BaTh2NpN5 (Immm), 237Np Mössbauer spectrum | r2SCAN | Np IS vs. NpAl₂: -39 mm/s
Rb₄SrNp₃O₁₂ (rubidium strontium neptunium oxide) (Im-3m), 237Np Mössbauer resonance | r2SCAN | Np IS vs. NpAl₂: -58 mm/s
YCd₂NpO₆ (yttrium cadmium neptunium oxide) (R3), 237Np Mössbauer resonance | r2SCAN | Np IS vs. NpAl₂: -38 mm/s
NaNpW₂O₈ (sodium neptunium tungsten oxide) (I-4), 237Np Mössbauer resonance | r2SCAN | Np IS vs. NpAl₂: 31 mm/s
LaAc₂NpO₈ (lanthanum actinium neptunium oxide) (P2/m), 237Np Mössbauer resonance | r2SCAN | Np IS vs. NpAl₂: -70 mm/s | Np quadrupole coupling constant: 125.90 mm/s | electric field gradient V_zz at Np: 64.3 ×10²¹ V/m² | Np-site field-gradient asymmetry parameter: 0.36
NiNpAsN (P4/nmm), 237Np Mössbauer resonance | r2SCAN | Np IS vs. NpAl₂: -7 mm/s
Ca₂NpMoO₆ (calcium neptunium molybdenum oxide) (P2₁/c), 237Np Mössbauer resonance | r2SCAN | Np IS vs. NpAl₂: -32 mm/s
CsNpO₄ (cesium neptunium oxide) (P4/mmm), 237Np Mössbauer resonance | r2SCAN | Np IS vs. NpAl₂: -80 mm/s | Np quadrupole coupling constant: 213.34 mm/s | electric field gradient V_zz at Np: 109 ×10²¹ V/m² | Np-site field-gradient asymmetry parameter: 0.00